Calculated properties

La3Y2Sn3 (P63/mcm) by HISS -> density of states within about 0.4 eV of the Fermi energy 0.640 states/eV per atom
monoclinic Ga$_3$Al$_2$As$_3$Sb$_2$ (Cm, monoclinic) by PBEsol -> cell volume per atom 25.0 Å3/atom
orthorhombic WTlO$_4$ (Cmmm, orthorhombic) by LAK -> density of states within about 0.4 eV of the Fermi energy 0.278 states/eV per atom
(0 0 1) monoclinic BeTlBr$_3$ surface (C2/m, monoclinic), 10.8 Å thick film by r²SCAN+rVV10 -> ionization potential (IP) 6.85 eV
rhombohedral Ti$_5$Cr$_2$C$_2$N$_5$ (R3m, rhombohedral), Pb on the Ti site (PbTi) (site 3 of 5), with 6.67% lead by PBEsol -> lattice parameter a 3.026 angstrom, cell length c 50.32 angstrom, mean distance between the dopant and its 6 nearest neighbours 2.322 angstrom, per-atom volume change ΔV/V$_0$ 3.616 %
tetragonal LiCa$_2$NSe (P4/mmm, tetragonal) by r²SCAN+rVV10 -> calculated largest spacing between adjacent energy levels near the Fermi level 1.171 eV, calculated ε(lowest unoccupied) − ε(highest occupied) 1.171 eV
hexagonal Sc$_2$HfB$_6$ (P6/mmm, hexagonal) by MACE-MPA-0 (machine-learned potential) -> cell volume per atom 10.0 Å3/atom
Cr3Fe3GeAs2 (P-62m), (10-10) surface, 15.3 Å film by r2SCAN -> density of states within about 0.2 eV of the Fermi energy 0.515 states/eV per atom, spin polarization near the Fermi level -20.64 %, maximum atom-resolved spin moment 3.463 μ_B
cubic MgRh$_2$In (Fm-3m, cubic) by MGGAC -> density of states within about 0.4 eV of the Fermi energy 0.318 states/eV per atom
monoclinic BaYBSe$_4$ (P2$_1$/m, monoclinic), Sr on the Ba site (SrBa), on 1 of 8 sublattice sites by HSE06 -> substitution energy E$_{sub}$ 0.46 eV
tetragonal MgY$_2$Sc (P4mm, tetragonal), neutral Y vacancy (VY) (next to 4 Sc and 8 Y), 32-atom supercell, elemental reference states by OFR2 (remark: doubtful: it includes the strain energy of another functional's geometry) -> formation enthalpy 2.30 eV
rhombohedral AsP$_3$ (R3, rhombohedral), Si on the As site (SiAs), on 1 of 18 sublattice sites by HSE06 -> calculated largest spacing between adjacent energy levels near the Fermi level 1.308 eV, calculated ε(lowest unoccupied) − ε(highest occupied) 0.000 eV
(11-20) rhombohedral BeHgS$_2$ surface (R3m, rhombohedral), 3.7 Å thick film by HSE06 -> electron affinity 3.48 eV
MnAuZn6 (P4/mmm) by SOGGA -> density of states within about 0.4 eV of the Fermi energy 0.336 states/eV per atom, maximum atom-resolved spin moment 3.143 μ_B
trigonal Sn$_4$PtS$_2$Se$_8$ (P3m1, trigonal), neutral Sn-on-S antisite (SnS) (next to 3 Pt), supercell size: 45 atoms by r²SCAN+rVV10 -> average outward movement of the atoms coordinating the defect site 0.012 angstrom, maximum host-atom displacement 0.180 angstrom
Ta5Rh4Pt (P4/mmm), (110) surface, 8.0 Å film by LDA (remark: doubtful: it includes the strain energy of another functional's geometry) -> surface energy σ 3.30 J/m^2
MgIrZn2 (I4/mmm), (100) surface, 5.7 Å film by LDA (remark: doubtful) -> density of states within about 0.2 eV of the Fermi energy 0.460 states/eV per atom
monoclinic ZnCdW$_2$Se$_8$ (P2, monoclinic) by LDA (remark: doubtful: it includes the strain energy of another functional's geometry) -> mixing enthalpy with respect to Pnc2 ZnWSe$_4$ and Pnc2 CdWSe$_4$ 3.341 meV per atom
(0 1 0) orthorhombic HfAuN surface (Pmmn, orthorhombic), 10.1 Å thick film by r²SCAN+SOC -> work function Φ 4.01 eV
monoclinic K$_2$Al$_2$O$_3$F$_2$ (C2/m, monoclinic), S on the O site (SO) (4-fold site), on 1 of 12 sublattice sites by HSE06 -> calculated largest spacing between adjacent energy levels near the Fermi level 5.189 eV, calculated ε(lowest unoccupied) − ε(highest occupied) 5.189 eV
tetragonal Ti$_2$SiAsTe$_2$ (P-4m2, tetragonal), two-dimensional crystal, layer count 1 by LDA -> work function Φ 4.87 eV
orthorhombic scandium digermanide (ScGe$_2$) (Fddd, orthorhombic) by MACE-MPA-0 (machine-learned potential) -> cell volume per atom 19.9 Å3/atom
ZnBi2F8 (C2/m), (010) surface, 11.0 Å film by WC (remark: doubtful: the cell may not be fully relaxed) -> calculated min. direct gap 4.235 eV
monoclinic CrHfCN (Cm, monoclinic), Mn on the Cr site (MnCr), on 1 of 8 sublattice sites by r2SCAN (remark: doubtful) -> net magnetic moment of the simulation cell (spin only) 0.500 μ_B, maximum atom-resolved spin moment 3.110 μ_B